## CdSn5O6 (space group Cm)
DFT (LDA) results
bulk modulus B: 55 GPa